crystal & functional & result \\
\hline
a Σ3 twist (110) grain boundary in Cu with S in hole 1 & r2SCAN (relaxing) & E_seg per defect -0.704 eV; grain boundary energy (GBE) 0.41 J/m2; grain boundary expansion 0.826 Å \\
Ru (10-14) GB with C_i (site 2) + V_Ru (loose site) & PET-MAD (a learned potential) & E_seg per defect -0.624 eV; grain boundary energy (GBE) 2.12 J/m2; grain boundary expansion 0.735 Å \\
a Σ13(510) grain boundary in Cu with C in hole 2 & r2SCAN & E_seg per defect -0.768 eV; grain boundary expansion 0.404 Å; grain boundary specific resistivity 0.4034 fΩ m² \\
Σ27(115) boundary of Cu with a single vacancy (large-volume site) & PET-MAD (a learned potential, grain ang: 20, relaxed ang: 15) & E_seg per defect -0.103 eV; grain boundary energy (GBE) 1.83 J/m2; grain boundary expansion 0.987 Å \\